{"formula": "La4AgAuGe4", "sg": "Cm, monoclinic", "xc": "AM05", "calculated energy band gap [eV]": 0.0}